Computed values

formula & case & method & remark & barrier to domain-wall propagation by one step, whole wall moving together [mJ/m²] \\
\hline
(100) 180° DW in the tetragonal phase of BaTiO$_3$ & at -1.5% biaxial strain across the polar axis & DFT (r2SCAN) & not checked against measurements; the path didn't fully converge & 126.3 \\